DFT results

Calculations on a (11-20)-oriented rhombohedral Zn2AsBr surface (No. 160) (10.1-Å-thick slab) with WC yield an E_vac − E_CBM of 4.2 eV.

With PET-MAD-S 1.6 (machine-learned potential), we obtain for a neutral Te vacancy (site 2 of 3) in W4Se5Te3 (Pm) (24-atom cell, from the pure elements) (remark: doubtful: it includes the strain energy of another functional's geometry) a formation energy of 2.6 eV.

With PBEsol, we obtain for a (010)-oriented orthorhombic Cd2SnO4 surface (No. 55) (5.0-Å-thick slab) an E_vac − E_CBM of 4.8 eV.

With RPBE, we obtain for a (001)-oriented monoclinic Al4SiO8 surface (No. 12) (22.1-Å-thick slab) a calculated band gap Eg of 2.7 eV. In the lab, bulk Al4SiO8 (mullite, Pbam) shows a band gap of 7.7 eV (single crystal, electron energy loss).